Within rev-vdW-DF2 with HSE06 band edges, Ge on Zn's site in Zn4SeS3 (P-43m) (an ordered alloy, with the pure elements as reservoirs) (remark: not checked against measurements) is found to have a defect formation enthalpy with the Fermi energy at midgap of 2.07 eV and a thermodynamically stable charge state at EF = E_VBM + Eg/2 of 0.00 e.
the gas-phase dissociative ionization e⁻ + CrO2H(NMe2) → CrO2H⁺ (rearranged) + NMe2 + 2 e⁻ was studied in ωB97M-V//ωB97X-D3(BJ) (remark: not checked against measurements; unsure, as CCSD(T) disagrees; the double hybrid and the other functionals disagree), where its thermochemical onset at 0 K equals 10.13 eV.
The reaction La(CH3CN)2* + 3 F* → La vacancy + LaF3(CH3CN)2(g) at a top La atom (originally bonded to 9 F) on (0001) LaF3 surface (1.33 nm² slab cell) was studied in HSE06-D3(BJ)//r²SCAN+rVV10 (remark: not checked against measurements; a state may be metastable), where its energy cost of releasing the etch product from the surface into the gas phase equals 5.07 eV.
Within r²SCAN+rVV10, the band of the O-H stretch of weakly hydrogen-bonded OH bonded to Si (the lower in wavenumber of 2 such; one mode per cell) at the reacting site before the step In-O-H* + HfCl4 → In-O-HfCl3* + HCl (earlier: InMe3 binds at O-H and loses Me as CH4, then H2O replaces the grafted group's Me with OH, releasing CH4 (twice)) on hydroxylated α-cristobalite SiO2(101) (single silanols, 4.9 OH/nm²) (1.6 nm² per periodic cell) (remark: such values missed their lab check in r2SCAN+rVV10; rough for a hydrogen-bonded group) is found to have an anharmonic vibrational frequency in the Morse approximation of 3519 cm⁻¹.
Nb_Si in C54-TiSi2(131) (Si/Ti termination, site depth 4.6 Å) (axes chosen so that a < b < c) was studied in rev-vdW-DF2 (remark: this method missed its lab check on pure metals), where its substitution energy of Nb for Si relative to bulk Nb and bulk Si equals 1.44 eV.
Within DFT (r2SCAN), Si_3≡Si• + Br near the HfO2/Si(001) interface (d = 0.6 Å into Si, interface 1: upper Si(001)/HfO2) (remark: one site in one model; shallow levels aren't counted; a lower structure may be missing) is found to have a stable charge q for EV ≤ EF ≤ EC of Si of 0.00 e.
Within ωB97M-V//ωB97X-D3(BJ), the gas-phase dissociation SeMe(tBu) → Se(tBu) + CH3 (remark: not checked against measurements) is found to have a BDE at 0 K of 2.64 eV.
A C atom (bonded to 3 H and Pt; C-Pt 2.03 Å; one of 2 alike) of intact adsorbed Pt(MeCp)Me3 on bare (0001) β-Si3N4 (0.67 nm⁻² coverage) was studied in r²SCAN ΔSCF on r²SCAN+rVV10 geometries (remark: its lab check passed, but had no case like this; the surface is metastable, as it has a lower form; partly dissociated, with a bond stretched by over 18%; at best metastable, as a reacted form is lower), where its C 1s BE (vs. E_vac of the adsorbate-free surface, one-point calibration to experiment) equals 289.34 eV.
An N atom (bonded to 2 C and Al, and to Al of the surface; one of 3 alike) of intact adsorbed Al(NMe2)3 on clean (0001) face of Al2O3 in the alpha phase (0.73 nm⁻² coverage) was studied in r²SCAN+rVV10 (remark: partly dissociated, with a bond stretched by over 18%), where its N-C bond distance equals 1.48 Å, its N-Al bond distance equals 2.13 Å, its N–Al bond length to the surface equals 1.93 Å and its Δz above the uppermost heavy atom of the adsorbate-free surface equals 2.1 Å.
Within PBEsol on r²SCAN geometries, Fe on Hf's site in HfB2 (P6/mmm) (rich limits set by the pure elements or spontaneous vacancies, ignoring other compounds) (remark: not checked against measurements; may not be converged with the cell's size) is found to have a solution energy of Fe under Hf-rich conditions, relative to bulk Fe of 4.07 eV and a solution energy of Fe under B-rich conditions, relative to bulk Fe of 0.83 eV.
Tungsten at the gallium position in gallium(III) nitride (GaN) (charge +2, spin 1/2, about Cs symmetry, nucleus: N with 1 W at 1.93 Å and 3 Ga at 2.01 to 2.03 Å, 1.93 Å from the atom with the most spin) was studied in PBEsol on HSE06 geometries, where its ¹⁴N isotropic hyperfine coupling constant equals -2.17 MHz, its ¹⁴N dipolar HFCC A_dip (A∥ = A_iso + 2A_dip) equals 2.00 MHz, its CQ(¹⁴N) equals 0.69 MHz and its spin density integrated over the atom's Voronoi cell equals 0.050 electrons.
Within LAK on r²SCAN geometries, a Ga atom (bonded to 4 O; 2.53 Å from the defect) at interstitial H (charge +1; as a hydroxyl; nearest metals Ga at 2.4 Å, Ga at 2.5 Å, Ga at 2.6 Å, Zn at 2.9 Å and Zn at 3.1 Å) in Ga-Zn-O in the amorphous phase (Ga:Zn at. ratio 1:1) (remark: such values missed their lab check; a learned potential made the glass; includes a lasting rearrangement of the glass) is found to have a ⁷¹Ga quadrupolar coupling constant C_Q of -20.9 MHz.